Calculated properties

gaseous GeH2FCl, name: chlorofluorogermane by binary-encounter-Bethe (BEB) theory on G0W0 levels//ωB97X-D3(BJ) (remark: this method missed its lab check) → peak electron-impact TICS 8.04 Å²
gaseous Mg(iPr-amd)2, name: bis(N,N'-diisopropylacetamidinato)magnesium by binary-encounter-Bethe (BEB) theory on Hartree-Fock orbitals with an ωB97M-V threshold (remark: this method missed its lab check) → peak electron-impact TICS 50.9 Å²
gaseous Ga(OMe)2, name: dimethoxogallium by binary-encounter-Bethe (BEB) theory on Hartree-Fock orbitals with an ωB97M-V threshold (remark: this method missed its lab check) → peak electron-impact TICS 11.4 Å²
gaseous Et2S, name: diethyl sulfide by binary-encounter-Bethe (BEB) theory on G0W0 levels//ωB97X-D3(BJ) (remark: this method missed its lab check) → peak electron-impact TICS 16.2 Å²
gaseous WO3, name: tungsten trioxide by binary-encounter-Bethe (BEB) theory on G0W0 levels//ωB97X-D3(BJ) (remark: not checked against measurements) → peak electron-impact TICS 9.43 Å², electron energy at the ionization cross section maximum 90 eV
gaseous SiMe(OH)2, name: dihydroxo(methyl)silicon by binary-encounter-Bethe (BEB) theory on Hartree-Fock orbitals with an ωB97M-V threshold (remark: this method missed its lab check) → peak electron-impact TICS 9.23 Å²
gaseous ZnMe(iPr), name: isopropyl(methyl)zinc by binary-encounter-Bethe (BEB) theory on G0W0 levels//ωB97X-D3(BJ) (remark: this method missed its lab check) → peak electron-impact TICS 15.5 Å²
gaseous AlOCl2, name: dichlorooxoaluminium by binary-encounter-Bethe (BEB) theory on Hartree-Fock orbitals with an ωB97M-V threshold (remark: this method missed its lab check) → peak electron-impact TICS 9.29 Å²
gaseous Ga(SiH3), name: (silyl)gallium by binary-encounter-Bethe (BEB) theory on G0W0 levels//ωB97X-D3(BJ) (remark: this method missed its lab check) → peak electron-impact TICS 9.21 Å²
gaseous Hf(GeH3)(NMe2)3, name: tris(dimethylamido)(germyl)hafnium by binary-encounter-Bethe (BEB) theory on Hartree-Fock orbitals with an ωB97M-V threshold (remark: not checked against measurements) → peak electron-impact TICS 32.7 Å², electron energy at the ionization cross section maximum 71 eV
gaseous Mo(Me-amd)2, name: bis(N,N'-dimethylacetamidinato)molybdenum by binary-encounter-Bethe (BEB) theory on G0W0 levels//ωB97X-D3(BJ) (remark: not checked against measurements) → peak electron-impact TICS 40.8 Å², electron energy at the ionization cross section maximum 70 eV
gaseous ZnMe(iBu), name: isobutyl(methyl)zinc by binary-encounter-Bethe (BEB) theory on G0W0 levels//ωB97X-D3(BJ) (remark: this method missed its lab check) → peak electron-impact TICS 18.2 Å²
gaseous ZnCl(StBu), name: (tert-butanethiolato)chlorozinc by binary-encounter-Bethe (BEB) theory on Hartree-Fock orbitals with an ωB97M-V threshold (remark: this method missed its lab check) → peak electron-impact TICS 19.4 Å²
gaseous SO2Cl2, name: sulfuryl chloride by binary-encounter-Bethe (BEB) theory on Hartree-Fock orbitals with an ωB97M-V threshold (remark: this method missed its lab check) → peak electron-impact TICS 10.0 Å²
gaseous GeF2I2, name: difluorodiiodogermane by binary-encounter-Bethe (BEB) theory on G0W0 levels//ωB97X-D3(BJ) (remark: this method missed its lab check) → peak electron-impact TICS 14.6 Å²
gaseous BH2F, name: fluoroborane by binary-encounter-Bethe (BEB) theory on Hartree-Fock orbitals with an ωB97M-V threshold (remark: this method missed its lab check) → peak electron-impact TICS 3.35 Å²
gaseous GeMe(NH2)3, name: triamino(methyl)germane by binary-encounter-Bethe (BEB) theory on Hartree-Fock orbitals with an ωB97M-V threshold (remark: this method missed its lab check) → peak electron-impact TICS 13.7 Å²
gaseous AlMe(iPr), name: isopropyl(methyl)aluminium by binary-encounter-Bethe (BEB) theory on Hartree-Fock orbitals with an ωB97M-V threshold (remark: this method missed its lab check) → peak electron-impact TICS 15.0 Å²
gaseous CoBr(CO)2, name: bromodicarbonylcobalt by binary-encounter-Bethe (BEB) theory on G0W0 levels//ωB97X-D3(BJ) (remark: not checked against measurements) → peak electron-impact TICS 13.5 Å², electron energy at the ionization cross section maximum 89 eV
gaseous AsMe2Ph, name: dimethyl(phenyl)arsine by binary-encounter-Bethe (BEB) theory on G0W0 levels//ωB97X-D3(BJ) (remark: this method missed its lab check) → peak electron-impact TICS 25.0 Å²
gaseous GeOF, name: fluorooxogermanium by binary-encounter-Bethe (BEB) theory on G0W0 levels//ωB97X-D3(BJ) (remark: this method missed its lab check) → peak electron-impact TICS 5.78 Å²
gaseous Co(CO)2(NO)(SMe2), name: dicarbonyl(dimethyl sulfide)(nitrosyl)cobalt by binary-encounter-Bethe (BEB) theory on G0W0 levels//ωB97X-D3(BJ) (remark: not checked against measurements; spin-contaminated) → peak electron-impact TICS 23.1 Å², electron energy at the ionization cross section maximum 89 eV
gaseous H2NO, name: aminoxyl radical by binary-encounter-Bethe (BEB) theory on Hartree-Fock orbitals with an ωB97M-V threshold (remark: this method missed its lab check) → peak electron-impact TICS 3.92 Å²
gaseous InCl(OMe), name: chloro(methoxo)indium by binary-encounter-Bethe (BEB) theory on Hartree-Fock orbitals with an ωB97M-V threshold (remark: this method missed its lab check) → peak electron-impact TICS 11.3 Å²
gaseous VHEt3, name: triethylhydridovanadium by binary-encounter-Bethe (BEB) theory on Hartree-Fock orbitals with an ωB97M-V threshold (remark: not checked against measurements) → peak electron-impact TICS 20.9 Å², electron energy at the ionization cross section maximum 75 eV
gaseous GaBr3(OMe2), name: tribromo(dimethyl ether)gallium by binary-encounter-Bethe (BEB) theory on G0W0 levels//ωB97X-D3(BJ) (remark: this method missed its lab check) → peak electron-impact TICS 23.0 Å²
gaseous ZrEt4, name: tetraethylzirconium by binary-encounter-Bethe (BEB) theory on G0W0 levels//ωB97X-D3(BJ) (remark: not checked against measurements) → peak electron-impact TICS 31.4 Å², electron energy at the ionization cross section maximum 69 eV
gaseous MoO2H(iPr-amd), name: (N,N'-diisopropylacetamidinato)hydridodioxomolybdenum by binary-encounter-Bethe (BEB) theory on G0W0 levels//ωB97X-D3(BJ) (remark: not checked against measurements) → peak electron-impact TICS 34.4 Å², electron energy at the ionization cross section maximum 78 eV
gaseous BMeBr, name: bromo(methyl)boron by binary-encounter-Bethe (BEB) theory on G0W0 levels//ωB97X-D3(BJ) (remark: this method missed its lab check) → peak electron-impact TICS 9.52 Å²